Calculated properties

[r²SCAN + SOC] Sr3ZnSb2O9 [P-3m1]: r2SCAN-calculated gap including spin-orbit effects = 1.52 eV
[r²SCAN + SOC] CdSn2Cl6 [C2/m]: r2SCAN-calculated gap including spin-orbit effects = 3.18 eV
[r²SCAN + SOC] K6HF5 [C2/m]: r2SCAN-calculated gap including spin-orbit effects = 5.01 eV
[r²SCAN + SOC] CaTe2F10 [C2/c]: r2SCAN-calculated gap including spin-orbit effects = 5.73 eV
[r²SCAN + SOC] Fr2LiAlAs2 [Ibam]: r2SCAN-calculated gap including spin-orbit effects = 1.59 eV
[r²SCAN + SOC] CsSc(HPO4)2 [P2_1/c]: r2SCAN-calculated gap including spin-orbit effects = 5.61 eV
[r²SCAN + SOC] MgCdSn2P4 [I-4]: r2SCAN-calculated gap including spin-orbit effects = 1.36 eV
[r²SCAN + SOC] ordered Ba0.5Ca0.5Te [P6_3/mmc]: r2SCAN-calculated gap including spin-orbit effects = 1.54 eV